- tetragonal Ag2GeHgTe4 (I-4), (110) facet: r²SCAN+D4 specific surface energy 0.41 J/m2
- tetragonal Co2SiZn (P4/mmm), (103) facet: r2SCAN meta-GGA specific surface energy 2.02 J/m2
- cubic O48Sr16Tc7Ti9 (Fm-3m), (100) facet: r²SCAN+U specific surface energy 1.30 J/m2
- cubic TcN (technetium mononitride) (Pm-3m), (100) facet: r2SCAN meta-GGA specific surface energy 1.65 J/m2